Relaxed structures from a DFT study of AlSb (F-43m); in tension along [110]

They can include metastable forms, forms that only their symmetry keeps from distorting, and reference structures, such as a clean host or a free molecule. Many lattices were held, and may come from another functional.

The crystal (AlSb), relaxed in r2SCAN with its tensile strain held at 1% and its other strains free:
{"group": "Imm2", "cell": {"a": 4.368, "b": 4.411, "c": 6.147}, "sites": [["Al", "2b", 0, 0.5, 0.9993], ["Sb", "2a", 0, 0, 0.7507]]}

The crystal (AlSb), relaxed in r2SCAN with its tensile strain held at 2.5% and its other strains free:
{"group": "Imm2", "cell": {"a": 4.363, "b": 4.476, "c": 6.105}, "sites": [["Al", "2a", 0, 0, 0.9981], ["Sb", "2b", 0, 0.5, 0.7519]]}

The crystal (AlSb), relaxed in r2SCAN with its tensile strain held at 5% and its other strains free:
{"group": "Imm2", "cell": {"a": 4.362, "b": 4.585, "c": 6.03}, "sites": [["Al", "2a", 0, 0, 0.9964], ["Sb", "2b", 0, 0.5, 0.7536]]}

The crystal (AlSb), relaxed in r2SCAN with its tensile strain held at 7.5% and its other strains free:
{"group": "Imm2", "cell": {"a": 4.361, "b": 4.694, "c": 5.952}, "sites": [["Al", "2a", 0, 0, 0.9946], ["Sb", "2b", 0, 0.5, 0.7554]]}

The crystal (AlSb), relaxed in r2SCAN with its tensile strain held at 10% and its other strains free:
{"group": "Imm2", "cell": {"a": 4.361, "b": 4.804, "c": 5.87}, "sites": [["Al", "2b", 0, 0.5, 0.993], ["Sb", "2a", 0, 0, 0.757]]}

The crystal (AlSb), relaxed in r2SCAN with its tensile strain held at 12.5% and its other strains free:
{"group": "Imm2", "cell": {"a": 4.362, "b": 4.913, "c": 5.787}, "sites": [["Al", "2b", 0, 0.5, 0.9913], ["Sb", "2a", 0, 0, 0.7587]]}

The crystal (AlSb), relaxed in r2SCAN with its tensile strain held at 15% and its other strains free:
{"group": "Imm2", "cell": {"a": 4.364, "b": 5.022, "c": 5.699}, "sites": [["Al", "2b", 0, 0.5, 0.9897], ["Sb", "2a", 0, 0, 0.7603]]}

The crystal (AlSb), relaxed in r2SCAN with its tensile strain held at 17.5% and its other strains free:
{"group": "Imm2", "cell": {"a": 4.367, "b": 5.131, "c": 5.607}, "sites": [["Al", "2b", 0, 0.5, 0.9879], ["Sb", "2a", 0, 0, 0.7621]]}

The crystal (AlSb), relaxed in r2SCAN with its tensile strain held at 20% and its other strains free:
{"group": "Imm2", "cell": {"a": 4.37, "b": 5.24, "c": 5.512}, "sites": [["Al", "2a", 0, 0, 0.9861], ["Sb", "2b", 0, 0.5, 0.7639]]}

The crystal (AlSb), relaxed in r2SCAN with its tensile strain held at 27.5% and its other strains free:
{"group": "Imm2", "cell": {"a": 4.365, "b": 5.568, "c": 5.056}, "sites": [["Al", "2a", 0, 0, 0.9741], ["Sb", "2b", 0, 0.5, 0.7759]]}

The crystal (AlSb), relaxed in r2SCAN with its tensile strain held at 30% and its other strains free:
{"group": "Imm2", "cell": {"a": 4.347, "b": 5.677, "c": 4.745}, "sites": [["Al", "2a", 0, 0, 0.9625], ["Sb", "2b", 0, 0.5, 0.7875]]}

The crystal (AlSb), relaxed in r2SCAN with its tensile strain held at 22.5% and its other strains free:
{"group": "Imm2", "cell": {"a": 4.372, "b": 5.349, "c": 5.383}, "sites": [["Al", "2a", 0, 0, 0.9833], ["Sb", "2b", 0, 0.5, 0.7667]]}

The crystal (AlSb), relaxed in r2SCAN with its tensile strain held at 25% and its other strains free:
{"group": "Imm2", "cell": {"a": 4.37, "b": 5.459, "c": 5.23}, "sites": [["Al", "2a", 0, 0, 0.9797], ["Sb", "2b", 0, 0.5, 0.7703]]}

The crystal (AlSb), relaxed in PBEsol with its tensile strain held at 1% and its other strains free:
{"group": "Imm2", "cell": {"a": 4.352, "b": 4.398, "c": 6.129}, "sites": [["Al", "2a", 0, 0, 0.9992], ["Sb", "2b", 0, 0.5, 0.7508]]}

The crystal (AlSb), relaxed in PBEsol with its tensile strain held at 2.5% and its other strains free:
{"group": "Imm2", "cell": {"a": 4.35, "b": 4.463, "c": 6.082}, "sites": [["Al", "2b", 0, 0.5, 0.998], ["Sb", "2a", 0, 0, 0.752]]}

The crystal (AlSb), relaxed in PBEsol with its tensile strain held at 5% and its other strains free:
{"group": "Imm2", "cell": {"a": 4.348, "b": 4.572, "c": 6.002}, "sites": [["Al", "2b", 0, 0.5, 0.996], ["Sb", "2a", 0, 0, 0.754]]}

The crystal (AlSb), relaxed in PBEsol with its tensile strain held at 7.5% and its other strains free:
{"group": "Imm2", "cell": {"a": 4.349, "b": 4.681, "c": 5.913}, "sites": [["Al", "2a", 0, 0, 0.9942], ["Sb", "2b", 0, 0.5, 0.7558]]}

The crystal (AlSb), relaxed in PBEsol with its tensile strain held at 10% and its other strains free:
{"group": "Imm2", "cell": {"a": 4.347, "b": 4.79, "c": 5.826}, "sites": [["Al", "2b", 0, 0.5, 0.9922], ["Sb", "2a", 0, 0, 0.7578]]}

The crystal (AlSb), relaxed in PBEsol with its tensile strain held at 12.5% and its other strains free:
{"group": "Imm2", "cell": {"a": 4.348, "b": 4.898, "c": 5.728}, "sites": [["Al", "2b", 0, 0.5, 0.9902], ["Sb", "2a", 0, 0, 0.7598]]}

The crystal (AlSb), relaxed in PBEsol with its tensile strain held at 15% and its other strains free:
{"group": "Imm2", "cell": {"a": 4.351, "b": 5.007, "c": 5.622}, "sites": [["Al", "2a", 0, 0, 0.988], ["Sb", "2b", 0, 0.5, 0.762]]}

The crystal (AlSb), relaxed in PBEsol with its tensile strain held at 20% and its other strains free:
{"group": "Imm2", "cell": {"a": 4.356, "b": 5.225, "c": 5.261}, "sites": [["Al", "2a", 0, 0, 0.9794], ["Sb", "2b", 0, 0.5, 0.7706]]}

The crystal (AlSb), relaxed in PBEsol with its tensile strain held at 22.5% and its other strains free:
{"group": "Imm2", "cell": {"a": 4.346, "b": 5.334, "c": 4.939}, "sites": [["Al", "2a", 0, 0, 0.9689], ["Sb", "2b", 0, 0.5, 0.7811]]}

The crystal (AlSb), relaxed in PBEsol with its tensile strain held at 17.5% and its other strains free:
{"group": "Imm2", "cell": {"a": 4.351, "b": 5.116, "c": 5.463}, "sites": [["Al", "2a", 0, 0, 0.9842], ["Sb", "2b", 0, 0.5, 0.7658]]}

The crystal (AlSb), relaxed in RPBE with its tensile strain held at 1% and its other strains free:
{"group": "Imm2", "cell": {"a": 4.437, "b": 4.482, "c": 6.246}, "sites": [["Al", "2b", 0, 0.5, 0.9993], ["Sb", "2a", 0, 0, 0.7507]]}

The crystal (AlSb), relaxed in RPBE with its tensile strain held at 2.5% and its other strains free:
{"group": "Imm2", "cell": {"a": 4.434, "b": 4.549, "c": 6.208}, "sites": [["Al", "2a", 0, 0, 0.9983], ["Sb", "2b", 0, 0.5, 0.7517]]}

The crystal (AlSb), relaxed in RPBE with its tensile strain held at 5% and its other strains free:
{"group": "Imm2", "cell": {"a": 4.432, "b": 4.659, "c": 6.138}, "sites": [["Al", "2b", 0, 0.5, 0.9966], ["Sb", "2a", 0, 0, 0.7534]]}

The crystal (AlSb), relaxed in RPBE with its tensile strain held at 7.5% and its other strains free:
{"group": "Imm2", "cell": {"a": 4.428, "b": 4.77, "c": 6.07}, "sites": [["Al", "2a", 0, 0, 0.995], ["Sb", "2b", 0, 0.5, 0.755]]}

The crystal (AlSb), relaxed in RPBE with its tensile strain held at 10% and its other strains free:
{"group": "Imm2", "cell": {"a": 4.429, "b": 4.881, "c": 5.993}, "sites": [["Al", "2b", 0, 0.5, 0.9935], ["Sb", "2a", 0, 0, 0.7565]]}

The crystal (AlSb), relaxed in RPBE with its tensile strain held at 12.5% and its other strains free:
{"group": "Imm2", "cell": {"a": 4.43, "b": 4.992, "c": 5.916}, "sites": [["Al", "2a", 0, 0, 0.9921], ["Sb", "2b", 0, 0.5, 0.7579]]}

The crystal (AlSb), relaxed in RPBE with its tensile strain held at 15% and its other strains free:
{"group": "Imm2", "cell": {"a": 4.431, "b": 5.103, "c": 5.838}, "sites": [["Al", "2b", 0, 0.5, 0.9905], ["Sb", "2a", 0, 0, 0.7595]]}

The crystal (AlSb), relaxed in RPBE with its tensile strain held at 17.5% and its other strains free:
{"group": "Imm2", "cell": {"a": 4.432, "b": 5.214, "c": 5.755}, "sites": [["Al", "2a", 0, 0, 0.989], ["Sb", "2b", 0, 0.5, 0.761]]}

The crystal (AlSb), relaxed in RPBE with its tensile strain held at 20% and its other strains free:
{"group": "Imm2", "cell": {"a": 4.435, "b": 5.325, "c": 5.668}, "sites": [["Al", "2b", 0, 0.5, 0.9873], ["Sb", "2a", 0, 0, 0.7627]]}

The crystal (AlSb), relaxed in RPBE with its tensile strain held at 25% and its other strains free:
{"group": "Imm2", "cell": {"a": 4.436, "b": 5.547, "c": 5.363}, "sites": [["Al", "2a", 0, 0, 0.9807], ["Sb", "2b", 0, 0.5, 0.7693]]}

The crystal (AlSb), relaxed in RPBE with its tensile strain held at 27.5% and its other strains free:
{"group": "Imm2", "cell": {"a": 4.432, "b": 5.658, "c": 5.17}, "sites": [["Al", "2a", 0, 0, 0.9755], ["Sb", "2b", 0, 0.5, 0.7745]]}

The crystal (AlSb), relaxed in RPBE with its tensile strain held at 22.5% and its other strains free:
{"group": "Imm2", "cell": {"a": 4.437, "b": 5.436, "c": 5.541}, "sites": [["Al", "2b", 0, 0.5, 0.9849], ["Sb", "2a", 0, 0, 0.7651]]}
